## Rb2CuTaS4 (space group Fddd, #70), neutral sulfur vacancy (V(S)), 32-atom host supercell, chemical potentials taken from the elemental phases
PET-OMat-S (machine-learned potential) results
defect formation energy: 3.5 eV